HSE run on diamond cubic silicon in Fd-3m, No. 227, substitutional molybdenum (Mo_{Si}), charge 0, spin 1, about Td symmetry, nucleus: Mo with 4 Si at 2.44 to 2.45 Å, part of the defect and with the most spin (remark: transition-metal guests' couplings missed their lab check; the orbital term is left out, and may be large) finished: ⁹⁵Mo hyperfine A-tensor eigenvalue with the smallest absolute value = 33.0 MHz, intermediate-magnitude principal value of the ⁹⁵Mo hyperfine tensor = 33.0 MHz, ⁹⁵Mo HFC tensor principal component (largest in magnitude) = 33.0 MHz, core contribution to the Fermi contact term of ⁹⁵Mo = 14.1 MHz
HSE run on monoclinic HfO2 in P21/c, Mo on Hf's site, charge -1, spin 3/2, about C1 symmetry, nucleus: Mo with 6 O at 2.02 to 2.24 Å, part of the defect and with the most spin (remark: transition-metal guests' couplings missed their lab check; the orbital term is left out, and may be large) finished: ⁹⁵Mo hyperfine A-tensor eigenvalue with the smallest absolute value = 90.1 MHz, intermediate-magnitude principal value of the ⁹⁵Mo hyperfine tensor = 94.8 MHz, ⁹⁵Mo HFC tensor principal component (largest in magnitude) = 98.2 MHz, core contribution to the Fermi contact term of ⁹⁵Mo = 17.0 MHz